Computed values

antifluorite magnesium germanide (Fm-3m, No. 225); HSE06, of the electrons alone, at long wavelengths; birefringence: 0.000; refractive index: 3.680; vs expt.: refractive index = 3.9 (at 550 nm, approximate value)
LiO8S2Sc (P-4, No. 81); r2SCAN+rVV10; lowest optical vibration at Γ: -18 cm⁻¹; highest vibration at Γ, with the longitudinal shift: 1326 cm⁻¹